LiH (Fm-3m), -3% biaxial strain in the (111) plane by PBEsol -> lattice parameter along the a axis 3.898 Å, calculated density 0.892 g/cc, mean nearest-neighbour distance 1.949 Å, smallest first-neighbour distance of hydrogen 1.949 Å, longest H–X distance (X = first-shell neighbor) 1.949 Å, relative change in the (111) interplanar spacing 0.289 % [experimental value: unstrained LiH (Fm-3m): a = 4.1 Å; unstrained LiH (rock-salt, Fm-3m): density 0.77 g/cm³]